{"formula": "amorphous In-Ga-Zn-O (In:Ga:Zn = 1:1:4)", "case": "O atom (bonded to 3 In and 1 Ga at 2.09 to 2.29 Å), no defects, quench #1", "xc": "r2SCAN with semicore states", "remark": "such values missed their lab check; a learned potential made the glass", "quadrupole coupling C_Q of ¹⁷O [MHz]": -1.79}
{"formula": "amorphous In-Ga-Zn oxide (In:Ga:Zn = 2:1:2)", "case": "O atom (bonded to 2 In and 1 Ga; to 2 In, 1 Ga and 1 Zn without the defect; 2.97 Å from the defect) at an O vacancy (charge +2; the missing O was bonded to 2 Ga and 1 Zn; nearest metals Zn at 2.1 Å, Ga at 2.3 Å, Ga at 2.8 Å, Zn at 3.1 Å and In at 3.1 Å)", "xc": "r2SCAN", "remark": "such values missed their lab check; a learned potential made the glass", "quadrupole coupling C_Q of ¹⁷O [MHz]": -3.94, "field-gradient asymmetry η": 0.72}
{"formula": "amorphous InGaZnO4 (cooled at 270 K/ps)", "case": "O atom (bonded to 2 In and 1 Ga; 3.46 Å from the defect) at an O vacancy holding one H (charge -1; as H on metal; the missing O was bonded to 1 In and 3 Zn; nearest metals In at 1.6 Å, In at 1.8 Å, Zn at 2.0 Å, Zn at 3.6 Å and In at 3.9 Å)", "xc": "LAK on r2SCAN geometries", "remark": "such values missed their lab check; a learned potential made the glass; metals trap two of the electrons, and in HSE06 such forms are almost never as stable as charge +1; includes a lasting rearrangement of the glass", "quadrupole coupling C_Q of ¹⁷O [MHz]": 4.27}
{"formula": "amorphous In-Ga-Zn-O (In:Ga:Zn = 2:1:1)", "case": "O atom (bonded to 2 In, 1 Ga and 1 Zn; 3.49 Å from the defect) at an O vacancy (charge +2; the missing O was bonded to 2 Ga and 1 Zn; nearest metals Zn at 2.0 Å, Ga at 2.2 Å, Ga at 2.3 Å, Ga at 2.5 Å and Ga at 3.3 Å)", "xc": "HSE06 on r2SCAN geometries", "remark": "such values missed their lab check; a learned potential made the glass", "quadrupole coupling C_Q of ¹⁷O [MHz]": 2.36}